First-principles data

We ran SOGGA on the (110) surface of Ag4Cu (P4/mmm) (8.1 Å film) (remark: doubtful: it includes the strain energy of another functional's geometry) and found that its specific surface energy is 1.3 J/m^2.
We ran HSE on the (11-20) surface of FeCo2Ni (R3m) (slab thickness = 4.9 Å) (remark: doubtful: the run may have ended in a false, metastable or unconverged electronic or spin state) and found that its E_vac − E_F is 4.2 eV.
We ran GGA-PBEsol on a neutral vacant germanium site in AgInGeO4 (I-4) (28-site supercell) (remark: doubtful: the moment doesn't fit the electron count, so bands are partly filled on this k-mesh) and found that its total magnetic moment per cell is 1.644 μ_B and its maximum spin magnetic moment on a single atom is 0.162 μ_B.
We ran LDA on a neutral vanadium-on-gallium antisite (site 1 of 2) in V12Ga3Sn (Pmmm) (32-atom cell, μ_i = μ_i(pure element)) (remark: doubtful: it includes the strain energy of another functional's geometry) and found that its energy of formation is 0.6 eV.